{"formula": "Hf8N5", "sg": "P-4m2", "case": "neutral O interstitial, 26-atom cell", "xc": "r2SCAN+rVV10", "electronic density of states near the Fermi level (within about 0.4 eV) [states/eV per atom]": 0.417}